Q: What does r2SCAN give for a (10-14) slab of ζ-Ti4N3?
A: The work function is 3.1 eV.